monoclinic gallium oxide [C2/m], (-201) cleavage, isostructural with β-Ga2O3, b < c < a setting, β = 104°, puckered cut with the two halves intermeshing by 0.03 Å, Ga as the outermost atoms of both; HSE06 on r2SCAN geometries (remark: not checked against measurements); ideal work of separation to form two surfaces relaxed with (1×1) periodicity 1.685 J m⁻²
zinc blende GaN with Li on 8.33% of the cation sites and Nb on 8.33% of the cation sites, stress-free, one quasi-random Ga40Li4Nb4N48 cell; DFT (LDA) (remark: not checked against measurements); unit-cell dimension a 4.487 Å
the reaction BH2* → BH* + H* on Cu(111); harmonic transition-state theory on rev-vdW-DF2 (remark: this method missed its lab check on barriers); log10 of the forward rate constant in s⁻¹ at 200 °C 8.2; log10 of the forward rate constant in s⁻¹ at 300 °C 9.0; log10 of the forward rate constant in s⁻¹ at 400 °C 9.6; log10 of the reverse rate constant in s⁻¹ at 300 °C, per site at unit coverages 11.2
hydrogenated amorphous silicon nitride (a-SiN:H, 20 at.% H, Si44N62H26 supercell), reaction Si-N + CH3OH → Si-OCH3 + H-N of one molecule with one Si-N bond, one typical site with d(Si–N) = 1.76 Å, CN(attacked Si) = 4 N, CN(leaving N) = 1 H + 2 Si, angles at N = 103° and 121° to this bond; transition-state theory on r2SCAN+rVV10 (remark: not checked against measurements; the glass is a bond-switching model; other bonds change too; the attacked bond doesn't fully break; no tunnelling or back reaction); decadic logarithm of the rate in s⁻¹, normalised per bond, with the dissolved molecules in equilibrium with 1 bar of gas at 400 °C -16.7; decadic logarithm of the rate in s⁻¹, normalised per bond, with the dissolved molecules in equilibrium with 1 bar of gas at 900 °C -8.4
non-crystalline HfO2 with 6.7 surface OH groups per square nanometer, reaction O-H* + HfCl4 → O-HfCl3* + HCl at a full inhibitor layer of iodoethane (bound by EtI → C2H5* + I*; 1.7 per nm²), supercell area of 1.19 nm²; optB88-vdW//r2SCAN+rVV10 (remark: not checked against measurements; one patch of a glass that a learned potential made); transition-state level, with the zero of energy at the separated reactants -0.58 eV; Ea from the adsorbed state 1.07 eV; TS energy on the inhibited surface relative to that on the uninhibited surface, each at its best site 0.91 eV; energy of the adsorbed products relative to the separated reactants -0.79 eV; ΔE, separated reactants → separated products -0.59 eV
the first transition state in the aqueous cleavage of the Si-O bond of Si(OH)2F-OSi(OH)3 (a cluster model of SiO2) by H2PO4⁻, 3 further explicit waters, etchant at 1 mol/L, associative path; at this point: Si-O forms; ωB97M-V/SMD//B3LYP-D4; WBI of the Si–O bond to the leaving group 0.71; charge of the central Si in Knizia's intrinsic atomic orbital scheme 1.96 e; IAO charge on the leaving O -1.03 e; forming-bond Si–O Wiberg index 0.21
Si(100)-(2×1), with one NH2 and one H on each dimer, and every NH2 on the same side of the row, band of the antisymmetric Si-C stretch of CH3 bonded to Si (mixed with the rock of CH3 bonded to Si; 2 modes per cell) at the reacting site after the step N-H* + SiMe3(NMe2) → N-SiMe3* + HNMe2, 1.2 nm² cell; DFT (PBEsol) (remark: not checked against measurements; the product may have lower forms); IIR per cell (E ⊥ surface) 0.0 km/mol
4H-silicon carbide [P63mc], Ir-for-Si substitution (IrSi), Si_h site, net magnetic moment 2 μB when the charge is -1 and 3 μB when it is -2; DFT (r2SCAN); configuration-coordinate difference ΔQ between the q = -1 and q = -2 equilibrium geometries 0.55 amu^½ Å; maximum atomic displacement between charge states -1 and -2 0.06 Å
germanium-I, interstitial Cr (Cr_{i}), minimum-energy configuration at every charge state; DD-r2SCAN; Ω_rel for q = +1 with EF at the valence-band maximum 13.5 Å³; ΔV_rel (q = +1, EF = EC) 21.3 Å³; rate of change of the formation energy with equibiaxial tensile strain in (001), charge +1, Fermi level at the top of the valence band -81 meV/%; strain sensitivity of the charged-state formation energy at the VBM, q = +1, uniaxial tensile stress along [110], signed per unit tensile strain -40 meV/%
N2O on hydroxylated w-ZnO(0001) with 5.6 bridge-bonded OH per nm², intact molecule, surface coverage 0.92 nm^-2; RPBE-D3//r2SCAN+rVV10 (remark: not checked against measurements; the slab has an unscreened polarization field); E_ads (negative for stable adsorption) -0.27 eV
Ti2InC MAX phase, (11-20) surface orientation, in-plane transport direction orthogonal to [1-100], no grain boundaries, purely diffuse surface scattering; r2SCAN + a Boltzmann size-effect model (remark: not checked against measurements; its bulk resistivity comes from a calculation that missed its lab check); ρ_film (5 nm, 295 K) 87.9 micro-ohm cm; ρ_film (10 nm, 295 K) 69.7 micro-ohm cm; ρ_film (20 nm, 295 K) 57.9 micro-ohm cm
wurtzite GaN with Ca on 4.17% of the cation sites and Hf on 4.17% of the cation sites, stress-free, one quasi-random Ga44Ca2Hf2N48 cell, single domain; r2SCAN+rVV10; clamped-ion contribution to the piezoelectric constant e33 -0.86 C m⁻²; internal-relaxation part of the piezoelectric stress coefficient e33 1.86 C m⁻²; clamped-ion component C33 of the elastic tensor 431 GPa
amorphous indium gallium zinc oxide with an atomic ratio of In:Ga:Zn = 1:4:1, O atom (bonded to 3 Ga; 2.61 Å from the defect) at interstitial H (charge -1; as H on metal; nearest metals Ga at 1.6 Å, Ga at 2.5 Å, In at 2.7 Å, Ga at 2.9 Å and Ga at 3.4 Å); HSE06 on r2SCAN geometries (remark: such values missed their lab check; a learned potential made the glass; usually not the lowest form at this charge); electric quadrupole coupling constant C_Q of the O-17 nucleus -3.94 MHz
Si3N4 on polar-face Al0.25Ga0.75N, N atom (bonded to 3 Si at 1.73 to 1.86 Å; 3.0 Å from the defect's centre; 3.9 Å into the amorphous Si3N4 from the interface at the N face (000-1) of Al0.25Ga0.75N) at an N vacancy (charge +2; spin moment 1 μB; 1.8 Å into the amorphous Si3N4 from the interface at the N face (000-1) of Al0.25Ga0.75N) in a stack; HSE06 ΔSCF (remark: atoms' shifts narrowly missed their lab check; one small model of the interface; the mean of any spin-split line); change in the same atom's N 1s binding energy on introducing the defect 1.07 eV
interstitial O2 molecule in amorphous In-Ga-Zn oxide (In:Ga:Zn = 1:3:2), relative to O2 in the gas phase, for EF at the conduction band minimum; hybrid DFT (HSE06) (remark: a learned potential made the glass; not checked against measurements, and a related check on crystals missed; without dispersion); standard deviation of the formation energy across sites adjacent to voids in charge state 0 0.30 eV; standard deviation of the formation energy across sites adjacent to voids in charge state -1 0.25 eV; standard deviation of the formation energy across sites adjacent to voids in charge state -2 0.38 eV
Si on the Hf sublattice at the 180° domain boundary on (100) in polar orthorhombic Hf0.5Zr0.5O2 (Pca2_1, No. 29), tetragonal pattern unchanged across the wall, polar layers unshifted, cations ordered in alternating planes ⊥ c, charge q = 0, defect position (0, 0, 0) in nonpolar parent-cell coordinates, wall area 51 Å²/defect, non-crossing wall motion (each O stays in its own cation tetrahedron); LDA on r2SCAN+rVV10 geometries (remark: not checked against measurements; the defect partly reverses its neighbours; the wall slides freely from some places; the fixed cell favours places midway through a step; depends on the cell's width); ΔE_barrier for the DW to pass the defect, overall, easier direction 0.705 eV; overall migration barrier of the domain wall past the defect in the harder direction 0.724 eV
elementary step HCHO* + * → HCO* + H* on RuAl(100) with Al termination; rev-vdW-DF2; TS C···H distance (bond cleavage) 1.90 Å; TS imaginary mode frequency with a frozen slab (absolute value) 468 cm-1; net charge on the adsorbate at the saddle point (Bader partitioning) -1.66 e; zero-point vibrational energy correction to the forward reaction barrier -0.15 eV
substitutional Al on the Ni site 0.7 Å below the Ni-terminated δ-Ni2Si(100) surface, lattice constants ordered b < a < c, aluminum displaced from the site upon relaxation; r2SCAN+rVV10 on rescaled rev-vdW-DF2 geometries (remark: the same calculation in rev-vdW-DF2 missed its lab check on pure metals; reference state: a host atom moved far off its site); ΔE_seg (this site minus the equivalent site at 3.8 Å depth) -0.52 eV
Cu_3 cluster on the clean α-MoO3(010) surface, most stable 3D or vertical isomer; r2SCAN+rVV10; minimum Cu-Cu interatomic distance in the cluster 2.28 Å; nearest-neighbor distance to a surface O atom 1.93 Å; net Bader charge of the cluster 1.20 e; net Hirshfeld spin moment of the cluster 0.0 Bohr magnetons; cluster/support interaction energy with the isolated cluster kept at its adsorbed geometry (positive for attraction) 4.73 eV
gaseous NiClBr⁻, doublet, anion of: bromochloronickel; ωB97X-D3(BJ); vibrational zero-point energy 0.045 eV
gas-phase adduct of Zn(C2H5)2 with CH3OH preceding protonolysis to Zn(C2H5)(CH3O) and C2H6, singlet spin state; ωB97X-D3(BJ); distance between the Zn and C atoms whose bond is broken in the reaction 1.98 Å; MBO of the Zn–C bond that breaks in the reaction 0.95; distance between the H and O atoms whose bond is broken in the reaction 0.96 Å; MBO of the H–O bond that breaks in the reaction 0.95; r_Zn–O (bond formed during the reaction) 2.35 Å; Mayer bond order of the Zn–O bond formed in the reaction 0.14
NiAs-type nickel bismuthide, (10-11) surface orientation, in-plane transport direction orthogonal to [-12-10], no grain boundaries, purely diffuse surface scattering; r2SCAN + a Boltzmann size-effect model (remark: not checked against measurements; its bulk resistivity comes from a calculation that missed its lab check); ρ_film (5 nm, 295 K) 20.7 micro-ohm cm; ρ_film (10 nm, 295 K) 15.8 micro-ohm cm; ρ_film (20 nm, 295 K) 13.4 micro-ohm cm
SiF4 on clean Mo(110), coverage 0.89 per nm², reacted: split into SiF3 (on Mo) and F (on Mo), 1 Si-F bond opened; rev-vdW-DF2 (remark: the same calculation in r2SCAN+rVV10 missed its lab check; other products may be lower); reactive chemisorption energy, gas-phase reference (negative = exothermic) -1.20 eV
gas-phase ion-pair formation e⁻ + MoCpMe(CO) → MoCpMe⁻ + CO⁺ + e⁻; r2SCAN-D4//ωB97X-D3(BJ) (remark: not checked against measurements; a ground state's spin is unsure); thermochemical onset at 0 K 15.35 eV